DFT results

hybrid DFT (HSE06) predicts that substitutional Ti in alpha-Ge (remark: a further charge may be stable; this method missed its lab check) has a max. stable charge state q of 0.00 e and a lowest stable charge state of -1 e. DFT (r2SCAN) gives an O atom (bonded to 2 In, 1 Ga and 1 Zn; 3.40 Å from the defect) at interstitial H (charge -1; as a hydroxyl; nearest metals In at 2.6 Å, Zn at 2.6 Å, Zn at 2.6 Å, In at 2.7 Å and In at 2.8 Å) in amorphous mixed oxide of indium, gallium and zinc in the atomic proportions 2:1:2 (remark: not checked against measurements; a learned potential made the glass; it may ionize in a larger cell; metals trap two of the electrons, and in HSE06 such forms are almost never as stable as charge +1; without the cell's charged background, about 0.2 eV higher per unit of positive charge; with the core hole its sign may differ) an initial-state O 1s core-level binding energy shift relative to the O average in the defect-free film of 0.70 eV and a defect-induced initial-state shift in the O 1s binding energy of the same atom of 0.02 eV. hybrid DFT (HSE06) gives the C-Fe pair (C(O)–Fe(Ga)) in beta-Ga2O3 (charge +3, spin 2, on the Ga site with 6 O at a mean 2.00 Å and the O site with 3 Ga at a mean 1.87 Å, about Cs symmetry, nucleus: O with 3 Ga at 1.87 to 2.09 Å and 1 Fe at 2.15 Å, 2.15 Å from the atom with the most spin) an a_iso(¹⁷O) of -11.2 MHz, an axial component of the ¹⁷O hyperfine tensor, (A∥ − A_iso)/2 of -2.70 MHz, a nuclear quadrupole coupling constant of ¹⁷O of 3.39 MHz, a η_EFG of 0.64, a net spin within the atom's Voronoi cell of 0.058 electrons and a spin-up minus spin-down s occupation in the atom's PAW sphere of 0.005 electrons. hybrid DFT (HSE06) gives C on O's site in bixbyite In2O3 [Ia-3] (charge +3, spin 1/2, about C1 symmetry, nucleus: In with 3 O at 2.01 to 2.32 Å and 1 C at 2.12 Å, with the most spin) (remark: this charge is never the stable one) a NQCC of ¹¹⁵In of 319 MHz, a η_EFG of 0.26, a net spin within the atom's Voronoi cell of 0.256 electrons, a spin-up minus spin-down s occupation in the atom's PAW sphere of 0.046 electrons, a local p-channel spin population (PAW-sphere projection) of 0.074 electrons and an atomic d spin population ρ_d (PAW sphere) of 0.014 electrons.